First-principles data

Compound  Symmetry  System  measured  Theory  Remark  IP [eV]
ordered AlP0.8Sb0.2 (100) surface  No. 82  8.8 Å thick film  -  DFT-r2SCAN  -  4.86
Cd2Zn2S3Te  R3m  (11-20) surface, 8.1 Å film  -  DFT-HSE06  -  6.05
Al3InN2P2 (11-20) surface  No. 156  5.3 Å thick film  -  HSEsol  -  5.64
Ga3InSe3S  -  free-standing 2D crystal  -  DFT-r2SCAN  -  6.14
ordered MgSe0.25Te0.75 (11-20) surface  No. 160  11.2 Å thick film  -  PBEsol+D3(BJ)  -  5.77
indium aluminum nitride InAl2N3  No. 9  (010) slab, 4.9 Å thick film  -  DFT-r2SCAN  -  4.86
MoSSe  No. 58  free-standing 2D crystal, N = 2 layers  -  DFT (LDA)  -  5.54
BiAsSe3  -  free-standing 2D crystal  -  DFT-HSE06  -  6.06
SnFBr  P21/m  sheet, 1 layer  -  DFT (LDA)  doubtful: the cells may differ in a second way, such as a distortion that only some of them made, so their differences needn't come from the stated change  6.12
stishovite (SiO2)  -  (101) slab, 9.0 Å thick film  SiO2 (amorphous): ionisation energy 9.4 eV  MVS  -  7.40
rubidium cadmium tin telluride Rb2CdSnTe4  No. 121  (100) slab, 4.4 Å thick film  -  HISS  -  5.98
AlIn3N3P (11-20) surface  No. 156  8.9 Å thick film  -  DFT-HSE06  -  5.02